DFT results

We ran rev-vdW-DF2 on the band of the rock of CH3 bonded to C (the highest in wavenumber of 3 such; 4 modes per cell) at the reacting site after the step O-H* + Mo(NtBu)2(NMe2)2 → O-Mo(NtBu)2(NMe2)* + HNMe2 on Q³ α-cristobalite SiO2(101) surface (4.9 SiOH nm⁻²) (computational cell 1.6 nm² in area) (remark: such values missed their lab check in r2SCAN+rVV10; the product may have lower forms) and found that its intensity-weighted mean harmonic frequency is 1009 cm⁻¹.